{"compound": "L12 PtCu3", "system": "+1% strain applied along the [110] axis", "method": "PET-OMAD-S (machine-learned potential)", "elastic strain energy [meV per atom]": 0.617, "tension-positive uniaxial stress [GPa]": 1.561}
{"compound": "Y2ZnGeO6", "space_group": "R3", "method": "HSE06+BSE", "index of refraction at 589 nm (excitons included)": 2.038}